Calculated properties

Formula & Space group & System & Method & Result \\
\hline
Ba6ZnSn3Nb2O18 & I4/mmm & carriers: holes & hybrid DFT (HSE06) & hole mass m$_{h}$ along the lowest-mass direction with the HSE06 hybrid functional 0.47 mₑ; HSE06 hole DOS mass 1.36 mₑ; assured DOS mass m$_{d}$* for holes from HSE06 1.36 mₑ; HSE06 hole complexity factor 2.7; assured hole Fermi surface complexity factor (HSE06) 2.7; minimum same-k energy spacing between the topmost valence band and the next near the valence band maximum in HSE06 0.53 eV \\
La2ZnSnO6 & P21/c & carriers: holes & hybrid DFT (HSE06) & hole mass m$_{h}$ along the lowest-mass direction with the HSE06 hybrid functional 0.75 mₑ; HSE06-calculated hole mass m$_{h}$ along the highest-mass direction 4.04 mₑ; HSE06 hole DOS mass 2.01 mₑ; assured DOS mass m$_{d}$* for holes from HSE06 1.79 mₑ; HSE06 hole complexity factor 2; assured hole Fermi surface complexity factor (HSE06) 1.8 \\